## orthorhombic Ti5Ga [Cmmm], in the unit cell of Ti5Sn
PBEsol results
DOS within ~0.2 eV of E_F: 1.384 states/eV per atom
VRH shear modulus G: 35.86 GPa
Hill Young's modulus E_H: 95.05 GPa
ν_VRH: 0.325
longitudinal wave speed c_L in a polycrystal: 5.283 km/s
transverse wave speed c_T in a polycrystalline solid: 2.688 km/s

## MgCo2Sn [P4/mmm]
MACE-MPA-0 (machine-learned potential) results
V/N: 14 A^3/atom

## rhombohedral Mg3Pb4S3Se4 [R3m]
PET-OMAD-S (machine-learned potential) results
VRH shear modulus G: 29.65 GPa
Hill Young's modulus E_H: 75.80 GPa
c11: 85.52 GPa
c12: 36.70 GPa
c13: 42.94 GPa
c33: 99.33 GPa

## ZnGeO3 [R-3c], on the lattice of ZnSnO3
r²SCAN results
calculated minimum direct energy gap: 0.590 eV

## hexagonal ScPd6Si2 [P-62m]
r²SCAN results
V/N: 15 A^3/atom

## monoclinic SO3 [P21/c], +2% (001) biaxial strain
r2SCAN+D3(BJ) results
lowest photon energy hν with α ≥ 10 μm⁻¹: 7.048 eV
589 nm reflectivity: 6.484 %
real part of the complex refractive index at 589 nm: 1.683
k (589 nm): 0.000
real part of the complex refractive index at 193 nm: 2.013
k (193 nm): 0.002

## ilmenite-type ZnTiO3, [0001] axis strained uniaxially by -0.5%
PET-OMat-S (machine-learned potential) results
strain energy: 0.141 meV/atom
σ_uniaxial (tensile > 0): -0.874 GPa

## rhombohedral KNdO2 [R-3m], +1% (10-10) biaxial strain
r²SCAN results
max. atomic spin moment m_s: 2.677 μB
strain energy: 0.956 meV/atom
average in-plane normal stress (+ tensile, − compressive): 1.491 GPa

## Ni2AgCu5 [Pmm2], -3% uniaxial strain along [100]
r2SCAN+rVV10 results
DOS within ~0.2 eV of E_F: 0.486 states/eV per atom

## Al2Se3S2 [Cm], on the lattice of Ga2Se3S2
PBEsol+D3 results
remark: doubtful
directional harmonic mean hole mass ⟨1/m_h*⟩⁻¹: 2.490 m0

## Mn2Fe5Ni3 [P2/m]
optPBE-vdW results
remark: doubtful
V/N: 11 A^3/atom

## rhombohedral Zn3V2O8 [R-3m], +2% (0001) biaxial strain
HSE06 results
V/N: 11 A^3/atom

## tetragonal SiO2 [I41/amd], [100] axis strained uniaxially by +1%
PBEsol results
lowest optical-branch frequency at the BZ center (negative for an imaginary mode): -30.00 1/cm
relative permittivity ε_r (electronic contribution, averaged over directions): 1.890
static refractive index n(0) averaged over directions: 1.375
expt.: unstrained SiO2 (amorphous): electronic permittivity 2.15 (high-frequency dielectric constant); unstrained SiO2 (amorphous, fused quartz): refractive index 1.46 (visible)

## cubic NaAg3SnTe4 [P-43m]
LDA results
remark: doubtful: it includes the strain energy of another functional's geometry
enthalpy of formation: 0.0 eV atom⁻¹

## tetragonal FeV2InN [P4/mmm]
PBEsol results
transverse wave speed c_T in a polycrystalline solid: 3.482 km/s
θ_D from the mean sound velocity: 503.7 K

## tetragonal TiZr2Cu [P4mm]
r²SCAN results
DOS within ~0.2 eV of E_F: 0.721 states/eV per atom
avg. Fermi velocity v_F: 2.443 10⁵ m/s